{"compound": "clean 2×1-reconstructed Si(001) surface", "system": "band of the antisymmetric Si-H stretch of SiH3 bonded to Si (one mode per cell) at the reacting site after the step Si2H6(g) → Si2H5* + H* (at the two atoms of one dimer (bare Si and bare C)), 2.4 nm² per periodic cell", "method": "DFT (PBEsol)", "remark": "not checked against measurements; the product may have lower forms; rough, from few k-points", "infrared intensity (per cell, summed over both in-plane directions) [km/mol]": 10}
{"compound": "SiO2(101) (α-cristobalite, 4.9 single silanols/nm²)", "system": "band of the bend of CH bonded to two C and Hf (mixed with the C-C stretch of CH bonded to two C and Hf; the highest in wavenumber of 6 such; 2 modes per cell) at the reacting site after the step O-H* + HfCp(NMe2)3 → O-Hf(C5H5)(NMe2)2* + HNMe2, 1.6 nm² per periodic cell", "method": "DFT (PBEsol)", "remark": "not checked against measurements; the product may have lower forms", "infrared intensity (per cell, field normal to the surface) [km/mol]": 2.1}